Simulation summary

[r²SCAN+U] monoclinic U2Am3O10 (C2/m, No. 12): ρλ product along the least favorable axis = 99.1 ×10⁻¹⁶ Ω m², spin polarization of the current = 100 %
[r²SCAN] monoclinic ZrMnFe (Pm, No. 6): ρλ product along the least favorable axis = 34.3 ×10⁻¹⁶ Ω m², spin polarization of the current = 28 %
[r²SCAN+rVV10] orthorhombic LiPaTiSe4 (Imma, No. 74): ρλ product along the least favorable axis = 188 ×10⁻¹⁶ Ω m², spin polarization of the current = 100 %
[r²SCAN] orthorhombic Zr2NiIr (Amm2, No. 38): ρλ product along the least favorable axis = 15.5 ×10⁻¹⁶ Ω m²